Computed values

InGaZnO4 (amorphous, low density, 4.75 g/cm³), mean spectrum of 64 random O atoms, non-defective, convolved with a 1 eV broadening function, energies calibrated using the peak observed for ZnO by r²SCAN with half a core hole (remark: such values missed their lab check; a learned potential made the glass) => onset energy of the oxygen K-edge NEXAFS spectrum at the 0.25 Mb level 531.72 eV, E_centroid (O K-edge XAS, 528–548 eV) 538.84 eV, energy of the sole O K-edge XANES peak 536.4 eV